With HSE06 ΔSCF on r2SCAN+rVV10 geometries, we obtain for a surface Hf atom (bonded to 6 O, and to N of the adsorbate; 1.8 Å below the adsorbate-free surface's top heavy atom) beside intact adsorbed NMe3 on hydroxylated m-HfO2(-111) slab with 2.3 singly coordinated and 2.3 bridge-bonded OH groups per nm² of surface (adsorbate coverage of 0.76 per nm²) (remark: its lab check passed, but had no case like this; less sure for a transition metal in a compound) a binding energy offset of the hafnium 4f7/2 photoemission peak from the substrate's own peak of -0.13 eV.